Simulation summary

crystal & method & remark & result \\
\hline
a single Zr adatom on Al(111) & transition-state theory on r2SCAN+rVV10 & this method missed its lab check on barriers; only a scale, as the barrier is under 3 kT & per-path rate constant for hopping in the lowest-barrier direction at 250 °C 1.3e+11 s⁻¹; per-path rate constant for hopping in the lowest-barrier direction at 400 °C 2.3e+11 s⁻¹ \\
W/Ir(111) (single adatom, 3% biaxial tensile strain) & transition-state theory on r2SCAN+rVV10 & not checked against measurements; the program warned about an electronic state & per-path rate constant for hopping in the lowest-barrier direction at 25 °C 4.6 s⁻¹; per-path rate constant for hopping in the lowest-barrier direction at 100 °C 1100 s⁻¹; per-path rate constant for hopping in the lowest-barrier direction at 250 °C 550000 s⁻¹; per-path rate constant for hopping in the lowest-barrier direction at 400 °C 1.7e+07 s⁻¹ \\
isolated Ir adatom on single-layer WSe₂ & transition-state theory on r2SCAN+rVV10 & this method missed its lab check on barriers & per-path rate constant for hopping in the lowest-barrier direction at 25 °C 5.1e-06 s⁻¹; per-path rate constant for hopping in the lowest-barrier direction at 100 °C 0.026 s⁻¹; per-path rate constant for hopping in the lowest-barrier direction at 250 °C 440 s⁻¹; per-path rate constant for hopping in the lowest-barrier direction at 400 °C 97000 s⁻¹ \\
a single W adatom on Ta(110) with Au in a quarter of its top layer & transition-state theory on RPBE with r2SCAN+rVV10's prefactor & not checked against measurements; the added element's arrangement is assumed & per-path rate constant for hopping in the lowest-barrier direction at 25 °C 1.1e-11 s⁻¹; per-path rate constant for hopping in the lowest-barrier direction at 100 °C 5.6e-07 s⁻¹; per-path rate constant for hopping in the lowest-barrier direction at 250 °C 0.13 s⁻¹; per-path rate constant for hopping in the lowest-barrier direction at 400 °C 120 s⁻¹ \\
a single Ni adatom on Au(111) under 1.5% of biaxial compression & transition-state theory on r2SCAN+rVV10 & not checked against measurements & per-path rate constant for hopping in the lowest-barrier direction at 25 °C 1.9e+10 s⁻¹; per-path rate constant for hopping in the lowest-barrier direction at 100 °C 5.4e+10 s⁻¹ \\
Au/Ag(111) (single adatom, 1.5% biaxial tensile strain) & transition-state theory on r2SCAN+rVV10 & not checked against measurements; only a scale, as the barrier is under 3 kT & per-path rate constant for hopping in the lowest-barrier direction at 100 °C 8.5e+10 s⁻¹; per-path rate constant for hopping in the lowest-barrier direction at 250 °C 1.8e+11 s⁻¹; per-path rate constant for hopping in the lowest-barrier direction at 400 °C 2.8e+11 s⁻¹ \\
a single Zr adatom on θ-TaN(0001), with a full layer of NH in the places of the next N & transition-state theory on RPBE & the same calculation in r2SCAN+rVV10 missed its lab check on barriers; it has partly or wholly broken a bond of the surface; an idealized termination; the prefactor is assumed, and may be tenfold off & per-path rate constant for hopping in the lowest-barrier direction at 25 °C 2.1e-12 s⁻¹; per-path rate constant for hopping in the lowest-barrier direction at 100 °C 2.2e-07 s⁻¹; per-path rate constant for hopping in the lowest-barrier direction at 250 °C 0.12 s⁻¹; per-path rate constant for hopping in the lowest-barrier direction at 400 °C 200 s⁻¹ \\
a single V adatom on monolayer 1T-SnS2 & transition-state theory on r2SCAN+rVV10 & this method missed its lab check on barriers; may depend on the cell and k-mesh; assumes that the spin changes freely along the path; the prefactor is assumed, and may be tenfold off & per-path rate constant for hopping in the lowest-barrier direction at 25 °C 2.4e-11 s⁻¹; per-path rate constant for hopping in the lowest-barrier direction at 100 °C 1.5e-06 s⁻¹; per-path rate constant for hopping in the lowest-barrier direction at 250 °C 0.50 s⁻¹; per-path rate constant for hopping in the lowest-barrier direction at 400 °C 600 s⁻¹ \\
carbon adatom on zinc (0001) & transition-state theory on r2SCAN+rVV10 & this method missed its lab check on barriers; the adatom is partly embedded, or the surface buckles under it; the prefactor is assumed, and may be tenfold off & per-path rate constant for hopping in the lowest-barrier direction at 25 °C 210000 s⁻¹; per-path rate constant for hopping in the lowest-barrier direction at 100 °C 8.3e+06 s⁻¹; per-path rate constant for hopping in the lowest-barrier direction at 250 °C 6e+08 s⁻¹; per-path rate constant for hopping in the lowest-barrier direction at 400 °C 6.9e+09 s⁻¹ \\
single Sb adatom on clean InP(110) & transition-state theory on r2SCAN+rVV10 & this method missed its lab check on barriers; a lower route may have been missed & per-path rate constant for hopping in the lowest-barrier direction at 25 °C 90000 s⁻¹; per-path rate constant for hopping in the lowest-barrier direction at 100 °C 2.7e+06 s⁻¹; per-path rate constant for hopping in the lowest-barrier direction at 250 °C 1.3e+08 s⁻¹; per-path rate constant for hopping in the lowest-barrier direction at 400 °C 1.1e+09 s⁻¹ \\
silver adatom on rhodium (110) & transition-state theory on PBEsol & the same calculation in r2SCAN+rVV10 missed its lab check on barriers & per-path rate constant for hopping in the lowest-barrier direction at 25 °C 14000 s⁻¹; per-path rate constant for hopping in the lowest-barrier direction at 100 °C 620000 s⁻¹; per-path rate constant for hopping in the lowest-barrier direction at 250 °C 4.5e+07 s⁻¹; per-path rate constant for hopping in the lowest-barrier direction at 400 °C 4.8e+08 s⁻¹ \\
single W adatom on Mo(110) with Au in a quarter of its top layer & transition-state theory on r2SCAN+rVV10 & not checked against measurements; the adatom is metastable, as it's lower once it enters or rearranges the surface; the added element's arrangement is assumed & per-path rate constant for hopping in the lowest-barrier direction at 25 °C 1.4e-13 s⁻¹; per-path rate constant for hopping in the lowest-barrier direction at 100 °C 1.6e-08 s⁻¹; per-path rate constant for hopping in the lowest-barrier direction at 250 °C 0.0098 s⁻¹; per-path rate constant for hopping in the lowest-barrier direction at 400 °C 16 s⁻¹ \\
single Fe adatom on clean NiAl(110) & transition-state theory on RPBE with r2SCAN+rVV10's prefactor & the same calculation in r2SCAN+rVV10 missed its lab check on barriers & per-path rate constant for hopping in the lowest-barrier direction at 25 °C 660000 s⁻¹; per-path rate constant for hopping in the lowest-barrier direction at 100 °C 1.5e+07 s⁻¹; per-path rate constant for hopping in the lowest-barrier direction at 250 °C 5.2e+08 s⁻¹; per-path rate constant for hopping in the lowest-barrier direction at 400 °C 3.7e+09 s⁻¹ \\
single Na adatom on clean GaN(101̄0) & transition-state theory on HSE06//r2SCAN+rVV10 & the same calculation in r2SCAN+rVV10 missed its lab check on barriers; the prefactor is assumed, and may be tenfold off; only a scale, as the barrier is under 3 kT & per-path rate constant for hopping in the lowest-barrier direction at 400 °C 8.4e+11 s⁻¹ \\
adsorbed Pt monomer on compressively strained Co(0001) (1.5%, biaxial) & transition-state theory on r2SCAN+rVV10 with RPBE's prefactor & not checked against measurements; only a scale, as the barrier is under 3 kT & per-path rate constant for hopping in the lowest-barrier direction at 25 °C 7.9e+10 s⁻¹; per-path rate constant for hopping in the lowest-barrier direction at 100 °C 1.4e+11 s⁻¹; per-path rate constant for hopping in the lowest-barrier direction at 250 °C 2.9e+11 s⁻¹; per-path rate constant for hopping in the lowest-barrier direction at 400 °C 4.2e+11 s⁻¹ \\
single Ge adatom on clean GaAs(110) & transition-state theory on rev-vdW-DF2 with r2SCAN+rVV10's prefactor & the same calculation in r2SCAN+rVV10 missed its lab check on barriers & per-path rate constant for hopping in the lowest-barrier direction at 25 °C 150000 s⁻¹; per-path rate constant for hopping in the lowest-barrier direction at 100 °C 3.9e+06 s⁻¹; per-path rate constant for hopping in the lowest-barrier direction at 250 °C 1.7e+08 s⁻¹; per-path rate constant for hopping in the lowest-barrier direction at 400 °C 1.3e+09 s⁻¹ \\
a single Pd adatom on monolayer MoTe2 & transition-state theory on rev-vdW-DF2 with r2SCAN+rVV10's prefactor & the same calculation in r2SCAN+rVV10 missed its lab check on barriers & per-path rate constant for hopping in the lowest-barrier direction at 25 °C 360000 s⁻¹; per-path rate constant for hopping in the lowest-barrier direction at 100 °C 9.7e+06 s⁻¹; per-path rate constant for hopping in the lowest-barrier direction at 250 °C 4.2e+08 s⁻¹; per-path rate constant for hopping in the lowest-barrier direction at 400 °C 3.4e+09 s⁻¹ \\
single B adatom on clean MgO(100) & transition-state theory on PBEsol with r2SCAN+rVV10's prefactor & the same calculation in r2SCAN+rVV10 missed its lab check on barriers & per-path rate constant for hopping in the lowest-barrier direction at 25 °C 4.4e-08 s⁻¹; per-path rate constant for hopping in the lowest-barrier direction at 100 °C 0.00052 s⁻¹; per-path rate constant for hopping in the lowest-barrier direction at 250 °C 24 s⁻¹; per-path rate constant for hopping in the lowest-barrier direction at 400 °C 9300 s⁻¹ \\
a single F adatom on monolayer h-BN & transition-state theory on rev-vdW-DF2 with r2SCAN+rVV10's prefactor & the same calculation in r2SCAN+rVV10 missed its lab check on barriers & per-path rate constant for hopping in the lowest-barrier direction at 25 °C 190 s⁻¹; per-path rate constant for hopping in the lowest-barrier direction at 100 °C 33000 s⁻¹; per-path rate constant for hopping in the lowest-barrier direction at 250 °C 1.3e+07 s⁻¹; per-path rate constant for hopping in the lowest-barrier direction at 400 °C 3.4e+08 s⁻¹ \\
adsorbed Ti monomer on compressively strained Pt(111) (3%, biaxial) & transition-state theory on RPBE with r2SCAN+rVV10's prefactor & not checked against measurements; only a scale, as the barrier is under 3 kT & per-path rate constant for hopping in the lowest-barrier direction at 400 °C 2.4e+11 s⁻¹ \\
Ni/Ti(0001) (single adatom, 1.5% biaxial tensile strain) & transition-state theory on RPBE & not checked against measurements; the adatom is metastable, as it's lower once it enters or rearranges the surface; the prefactor is assumed, and may be tenfold off & per-path rate constant for hopping in the lowest-barrier direction at 25 °C 1.9e+10 s⁻¹; per-path rate constant for hopping in the lowest-barrier direction at 100 °C 7.6e+10 s⁻¹; per-path rate constant for hopping in the lowest-barrier direction at 250 °C 4e+11 s⁻¹ \\
isolated Ir adatom on monolayer MoS₂ under 1.5% biaxial tensile strain & transition-state theory on PBEsol with r2SCAN+rVV10's prefactor & the same calculation in r2SCAN+rVV10 missed its lab check on barriers & per-path rate constant for hopping in the lowest-barrier direction at 25 °C 5.8e-05 s⁻¹; per-path rate constant for hopping in the lowest-barrier direction at 100 °C 0.14 s⁻¹; per-path rate constant for hopping in the lowest-barrier direction at 250 °C 950 s⁻¹; per-path rate constant for hopping in the lowest-barrier direction at 400 °C 130000 s⁻¹ \\
a single Cu adatom on monolayer WS2 & transition-state theory on HSE06//r2SCAN+rVV10 with r2SCAN+rVV10's prefactor & the same calculation in r2SCAN+rVV10 missed its lab check on barriers & per-path rate constant for hopping in the lowest-barrier direction at 25 °C 7e+10 s⁻¹; per-path rate constant for hopping in the lowest-barrier direction at 100 °C 1.6e+11 s⁻¹ \\
single Co adatom on Cu(111) with Mo in a quarter of its top layer & transition-state theory on RPBE with PBEsol's prefactor & not checked against measurements; functionals disagree on its spin; the added element's arrangement is assumed & per-path rate constant for hopping in the lowest-barrier direction at 25 °C 22000 s⁻¹; per-path rate constant for hopping in the lowest-barrier direction at 100 °C 940000 s⁻¹; per-path rate constant for hopping in the lowest-barrier direction at 250 °C 6.6e+07 s⁻¹; per-path rate constant for hopping in the lowest-barrier direction at 400 °C 7e+08 s⁻¹ \\
one fluorine atom adsorbed on a 1T-phase PtS₂ monolayer & transition-state theory on PBEsol with r2SCAN+rVV10's prefactor & the same calculation in r2SCAN+rVV10 missed its lab check on barriers & per-path rate constant for hopping in the lowest-barrier direction at 25 °C 8600 s⁻¹; per-path rate constant for hopping in the lowest-barrier direction at 100 °C 550000 s⁻¹; per-path rate constant for hopping in the lowest-barrier direction at 250 °C 6.4e+07 s⁻¹; per-path rate constant for hopping in the lowest-barrier direction at 400 °C 9.1e+08 s⁻¹ \\
single Pd adatom on clean AlN(101̄0) & transition-state theory on PBEsol with r2SCAN+rVV10's prefactor & the same calculation in r2SCAN+rVV10 missed its lab check on barriers & per-path rate constant for hopping in the lowest-barrier direction at 25 °C 73000 s⁻¹; per-path rate constant for hopping in the lowest-barrier direction at 100 °C 2.3e+06 s⁻¹; per-path rate constant for hopping in the lowest-barrier direction at 250 °C 1.2e+08 s⁻¹; per-path rate constant for hopping in the lowest-barrier direction at 400 °C 1.1e+09 s⁻¹ \\
a single Mo adatom on Ru(0001) with a quarter monolayer of I & transition-state theory on RPBE with r2SCAN+rVV10's prefactor & not checked against measurements; the added element's arrangement is assumed & per-path rate constant for hopping in the lowest-barrier direction at 25 °C 5900 s⁻¹; per-path rate constant for hopping in the lowest-barrier direction at 100 °C 340000 s⁻¹; per-path rate constant for hopping in the lowest-barrier direction at 250 °C 3.4e+07 s⁻¹; per-path rate constant for hopping in the lowest-barrier direction at 400 °C 4.4e+08 s⁻¹ \\
vanadium adatom on palladium (111) & transition-state theory on RPBE with PBEsol's prefactor & the same calculation in r2SCAN+rVV10 missed its lab check on barriers; functionals disagree on its spin; the slab's magnetism may be an artefact; only a scale, as the barrier is under 3 kT & per-path rate constant for hopping in the lowest-barrier direction at 400 °C 4.1e+11 s⁻¹ \\
niobium adatom on tungsten (211) & transition-state theory on RPBE with PBEsol's prefactor & the same calculation in r2SCAN+rVV10 missed its lab check on barriers & per-path rate constant for hopping in the lowest-barrier direction at 25 °C 46 s⁻¹; per-path rate constant for hopping in the lowest-barrier direction at 100 °C 6800 s⁻¹; per-path rate constant for hopping in the lowest-barrier direction at 250 °C 2e+06 s⁻¹; per-path rate constant for hopping in the lowest-barrier direction at 400 °C 4.6e+07 s⁻¹ \\
single P adatom on bare W-terminated WC(0001) & transition-state theory on r2SCAN+rVV10 & this method missed its lab check on barriers & per-path rate constant for hopping in the lowest-barrier direction at 25 °C 130 s⁻¹; per-path rate constant for hopping in the lowest-barrier direction at 100 °C 16000 s⁻¹; per-path rate constant for hopping in the lowest-barrier direction at 250 °C 3.9e+06 s⁻¹; per-path rate constant for hopping in the lowest-barrier direction at 400 °C 8.3e+07 s⁻¹ \\
isolated tantalum adatom on the clean (0001) face of alpha-phase Al₂O₃ & transition-state theory on HSE06//r2SCAN+rVV10 with r2SCAN+rVV10's prefactor & the same calculation in r2SCAN+rVV10 missed its lab check on barriers; assumes that the spin changes freely along the path & per-path rate constant for hopping in the lowest-barrier direction at 25 °C 4e-10 s⁻¹; per-path rate constant for hopping in the lowest-barrier direction at 100 °C 1.1e-05 s⁻¹; per-path rate constant for hopping in the lowest-barrier direction at 250 °C 1.3 s⁻¹; per-path rate constant for hopping in the lowest-barrier direction at 400 °C 860 s⁻¹ \\
a single Bi adatom on Nb(110) & transition-state theory on RPBE with r2SCAN+rVV10's prefactor & the same calculation in r2SCAN+rVV10 missed its lab check on barriers & per-path rate constant for hopping in the lowest-barrier direction at 25 °C 1.8e+07 s⁻¹; per-path rate constant for hopping in the lowest-barrier direction at 100 °C 1.6e+08 s⁻¹; per-path rate constant for hopping in the lowest-barrier direction at 250 °C 2.1e+09 s⁻¹; per-path rate constant for hopping in the lowest-barrier direction at 400 °C 8.5e+09 s⁻¹ \\